Simulation summary

Task: estimate the DFT-HSE06 result for monoclinic K3Fe5(PO4)6 (No. 15).
Answer: theoretical smallest valence-to-conduction band separation at the same k-point 3.36 eV

Task: estimate the DFT-HSE06 result for tetragonal Cs2PdI2Cl4 (No. 139).
Answer: theoretical smallest valence-to-conduction band separation at the same k-point 1.70 eV, theoretical band-gap energy (incl. SOC) 1.27 eV and theoretical lowest direct energy gap with spin–orbit effects 1.57 eV

Q: What does DFT-HSE06 give for rhombohedral Mg2RhIrO6 (No. 146)?
A: The theoretical smallest valence-to-conduction band separation at the same k-point is 0.56 eV.

Task: estimate the r2SCAN+U result for LiPuVF6 (P-31c).
Answer: theoretical smallest valence-to-conduction band separation at the same k-point 1.08 eV and theoretical band-gap energy (incl. SOC) 1.02 eV

Task: estimate the DFT-HSE06 result for triclinic C10H10Cl6OZr (No. 2).
Answer: theoretical smallest valence-to-conduction band separation at the same k-point 3.71 eV and theoretical band-gap energy (incl. SOC) 3.68 eV

Q: What does DFT-HSE06 give for C10H18O6 (P21/c)?
A: The theoretical smallest valence-to-conduction band separation at the same k-point is 7.45 eV and the theoretical band-gap energy (incl. SOC) is 7.44 eV.

Task: estimate the DFT-HSE06 result for ZrNBr (Pmmn).
Answer: theoretical smallest valence-to-conduction band separation at the same k-point 2.88 eV and theoretical band-gap energy (incl. SOC) 2.88 eV

Q: What does GW (G0W0 from r2SCAN) give for chalcopyrite ZnSnP2 (No. 122)?
A: The theoretical smallest valence-to-conduction band separation at the same k-point is 1.66 eV, the quasiparticle residue at the top of the valence band is 0.76, the QP weight at the CBM is 0.78, the theoretical band-gap energy (incl. SOC) is 1.64 eV and the theoretical lowest direct energy gap with spin–orbit effects is 1.64 eV.
Experiment gives it a band gap of 1.45 eV (298 K) and a band gap of 1.66 eV.

Q: What does DFT-HSE06 give for orthorhombic Cs2NaYSb2 (No. 72)?
A: The theoretical smallest valence-to-conduction band separation at the same k-point is 1.81 eV, the theoretical band-gap energy (incl. SOC) is 1.72 eV and the theoretical lowest direct energy gap with spin–orbit effects is 1.79 eV.

Q: What does DFT-HSE06 give for tetragonal CaIn2Te4 (No. 82)?
A: The theoretical smallest valence-to-conduction band separation at the same k-point is 2.30 eV, the theoretical band-gap energy (incl. SOC) is 1.95 eV and the theoretical lowest direct energy gap with spin–orbit effects is 2.03 eV.

Task: estimate the DFT-HSE06 result for orthorhombic Ca3WO5Cl2 (No. 62).
Answer: theoretical smallest valence-to-conduction band separation at the same k-point 5.04 eV, theoretical band-gap energy (incl. SOC) 5.03 eV and theoretical lowest direct energy gap with spin–orbit effects 5.03 eV

Task: estimate the DFT-HSE06 result for CaRu2O6 (Pnma).
Answer: theoretical smallest valence-to-conduction band separation at the same k-point 1.43 eV

Q: What does DFT-HSE06 give for orthorhombic ordered Ba0.5Sr0.5CuO2 (No. 38)?
A: The theoretical smallest valence-to-conduction band separation at the same k-point is 3.25 eV.

Q: What does DFT-HSE06 give for orthorhombic IrSbS (No. 29)?
A: The theoretical smallest valence-to-conduction band separation at the same k-point is 2.34 eV, the theoretical band-gap energy (incl. SOC) is 1.80 eV and the theoretical lowest direct energy gap with spin–orbit effects is 2.26 eV.

Q: What does DFT-HSE06 give for orthorhombic Rb2Pa2S5 (No. 64)?
A: The theoretical smallest valence-to-conduction band separation at the same k-point is 0.77 eV.

Task: estimate the r2SCAN+U+rVV10 result for monoclinic KAgMnBr4 (No. 11).
Answer: theoretical smallest valence-to-conduction band separation at the same k-point 3.13 eV

Q: What does DFT-HSE06 give for triclinic C28H20Br2HgN8O2 (No. 2)?
A: The theoretical smallest valence-to-conduction band separation at the same k-point is 2.50 eV, the theoretical band-gap energy (incl. SOC) is 2.50 eV and the theoretical lowest direct energy gap with spin–orbit effects is 2.50 eV.

Q: What does DFT-HSE06 give for triclinic C13H13F3N2O4S (No. 2)?
A: The theoretical smallest valence-to-conduction band separation at the same k-point is 3.72 eV and the theoretical band-gap energy (incl. SOC) is 3.72 eV.

Task: estimate the DFT-HSE06 result for monoclinic Ni(H2PO4)2·2H2O (No. 14).
Answer: theoretical smallest valence-to-conduction band separation at the same k-point 6.09 eV

Task: estimate the DFT-HSE06 result for Cs5S3 (I4/m).
Answer: theoretical smallest valence-to-conduction band separation at the same k-point 2.43 eV and theoretical band-gap energy (incl. SOC) 2.42 eV

Q: What does DFT-r2SCAN give for Li5ScCl8 (Cmmm)?
A: The theoretical smallest valence-to-conduction band separation at the same k-point is 4.47 eV.

Q: What does DFT-HSE06 give for monoclinic CuCoF6 (No. 12)?
A: The theoretical smallest valence-to-conduction band separation at the same k-point is 3.43 eV.

Q: What does DFT-HSE06 give for Na2C2 (Immm)?
A: The theoretical smallest valence-to-conduction band separation at the same k-point is 4.81 eV and the theoretical band-gap energy (incl. SOC) is 4.78 eV.

Task: estimate the DFT-HSE06 result for monoclinic TlTcH2Br8 (No. 12).
Answer: theoretical smallest valence-to-conduction band separation at the same k-point 1.05 eV